First-principles data

## Ba2Al3Ag (space group R-3m)
SevenNet-l3i5 (machine-learned potential) results
shear modulus (Hill average): 15.99 GPa
Young's modulus (Hill average): 42.52 GPa
elastic constant C11: 66.74 GPa
elastic constant C12: 34.46 GPa
elastic constant C13: 28.65 GPa
elastic constant C33: 58.86 GPa

## In2Ga4TeS3Se2 (space group Cm)
rVV10 results
shear modulus (Hill average): 12.16 GPa
Young's modulus (Hill average): 31.60 GPa
highest zone-centre vibration of the computed cell: 310.2 cm⁻¹
energy of mixing from InGa2Te2Se and InGa2S2Se in the Cm structure: 4.510 meV/atom
Poisson's ratio (Hill average): 0.300
hole mass (harmonic mean over directions): 0.540 m_e

## AlAsO4 (aluminum orthoarsenate) (space group Cmcm)
SevenNet-l3i5 (machine-learned potential) results
shear modulus (Hill average): 66.77 GPa
Young's modulus (Hill average): 162.5 GPa
Poisson's ratio (Hill average): 0.217
longitudinal speed of sound in a polycrystal: 6.630 km/s
transverse speed of sound in a polycrystal: 3.985 km/s
elastic Debye temperature: 591.5 K

## CaPdCuZn (space group R3m)
PET-MAD-S 1.6 (machine-learned potential) results
shear modulus (Hill average): 27.08 GPa
Young's modulus (Hill average): 70.35 GPa
elastic constant C11: 126.3 GPa
elastic constant C12: 55.89 GPa
elastic constant C13: 28.46 GPa
elastic constant C33: 74.85 GPa